Simulation summary

crystal; space group; system; experiment; theory; result
BeP2; C2/c; -; -; evGW0; calculated energy band gap 1.88 eV
CaTa2O6; No. 162; -; -; r²SCAN+rVV10; E_f -3.28 eV per atom
CuBeGaSe3; C2221; -; -; HSE06; calculated energy band gap 2.15 eV
Fe2RhB2(301); No. 127; -; -; r2SCAN; E_vac − EF 4.54 eV
MgSnAsP; No. 9; -; -; HSE06; "calculated min. direct gap 1.64 eV; calculated Eg (with SOC) 1.59 eV"
RaCu; No. 194; -; -; r²SCAN+rVV10; "volumetric mass density 6.53 g/cm3; ΔE vs. competing phases 52 meV atom⁻¹; cohesive energy per atom 2.85 eV per atom; N(EF) 0.44 per eV per atom"
Ti2AlSb3; No. 115; -; -; r2SCAN; cell volume per atom 20.4 Å³/atom
HfZrS6; No. 6; -; -; HSE06; calculated energy band gap 1.96 eV
TiCd8Sn4Ge3P16; No. 82; -; -; r²SCANh; net spin moment 0.00 μB per atom
GaAl3As4; No. 217; -; -; r2SCAN; E_f -0.58 eV per atom
Hf3ZrN4; No. 194; neutral vacancy on the N sublattice (VN), N-rich; -; PBEsol; E_form 3.49 eV
Y4Al4O11; No. 1; -; -; r2SCAN; "shear modulus μ 114 GPa; Young modulus 283 GPa"
Cu2GaAlTe4; No. 82; -; -; HSE06+D3; net spin moment 0.00 μB per atom
Ag8Al7NbO16; P-3m1; -; -; r2SCAN; E_f -2.07 eV per atom
NiAs-type TiAs(20-21); -; -; -; r²SCAN+rVV10; E_vac − EF 3.92 eV
Fe2AlO4 spinel; -; -; -; r2SCAN; net spin moment 1.29 μB per atom
HgCd2Se3; No. 9; -; -; a fit to the RPA's screening (on r²SCAN's bands); screening wave vector 1.16 Å⁻¹
AuSO4; No. 61; -; -; HSE06; "calculated min. direct gap 3.12 eV; calculated Eg (with SOC) 3.14 eV"
Rb8Ta6O19; No. 148; -; -; r2SCAN; "shear modulus μ 7 GPa; Young modulus 19 GPa"
LiMgGaF6; No. 102; -; -; HSE06; calculated energy band gap 8.82 eV
Sr3(AsO4)2; No. 166; -; -; DD-r²SCANH with spin-orbit coupling; calculated energy band gap 8.02 eV
MgInAlTe4; No. 82; -; -; HSE06; "calculated min. direct gap 2.38 eV; calculated Eg (with SOC) 1.90 eV"
ZrNbGa; No. 139; -; -; r2SCAN; net spin moment 0.00 μB per atom
Ni3Sn-type LaAl3; No. 194; -; density 4.12 g/cm³ (X-ray density); r2SCAN; "volumetric mass density 4.07 g/cm3; ΔE vs. competing phases -29 meV atom⁻¹; cohesive energy per atom 4.16 eV per atom; N(EF) 0.34 per eV per atom"
La6Au2C; No. 14; -; -; r2SCAN; "volumetric mass density 7.56 g/cm3; ΔE vs. competing phases 1 meV atom⁻¹; cohesive energy per atom 4.71 eV per atom; N(EF) 0.88 per eV per atom"
Sc2RhGa; Fm-3m; -; -; r²SCAN+rVV10; B0 119 GPa
TlAg2GaTe4; I-4; -; -; HSE06+D3; calculated energy band gap 0.75 eV
KPr2Te3; No. 164; -; -; r²SCAN+rVV10; cell volume per atom 35.5 Å³/atom
HfFeAl; No. 63; -; -; r2SCAN; "shear modulus μ 91 GPa; Young modulus 221 GPa"
GdRh3B; Pm-3m; -; -; r²SCAN+rVV10; B0 197 GPa
VIr2; No. 141; -; -; r²SCAN, from the Fermi surface; average plasma frequency ωp 4.01 eV
GaAlO3; No. 33; -; -; r²SCAN+rVV10; "volumetric mass density 5.03 g/cm3; ΔE vs. competing phases 28 meV atom⁻¹; cohesive energy per atom 5.80 eV per atom"